Calculated properties

BaCo2Ga3Al6 in P6/mmm / r²SCAN / magnitude of the Co quadrupole coupling constant 27.1 MHz / highest nuclear quadrupole resonance frequency of cobalt 5.81 MHz / V_zz at the Ga nucleus -16.4 ×10²¹ V/m² / EFG asymmetry parameter η at the Ga site 0.37 / magnitude of the Ga quadrupole coupling constant 67.9 MHz / highest nuclear quadrupole resonance frequency of gallium 34.7 MHz
Sc3MnGa3 in C2/m / r²SCAN / site-projected magnetic moment of Mn 3.55 μB
NaSe2 in I-42d / r2SCAN+rVV10 / shear modulus μ 9.7 GPa / modulus of elasticity 25.5 GPa / Poisson ratio 0.32 / density 3.89 g cm⁻³ / bulk modulus B 23.0 GPa / universal anisotropy 0.10
Sr5N2Se2 in C2/m / r2SCAN+rVV10 shifted to the HSE06 gap / calculated absorption onset relative to the band gap 0.42 eV / energy at which direct absorption first reaches 10 per micrometre 2.80 eV / coefficient of direct absorption for 589 nm light 2.3 per μm / ideal solar cell efficiency for a 0.5 μm thick absorber with direct absorption only 18.1 %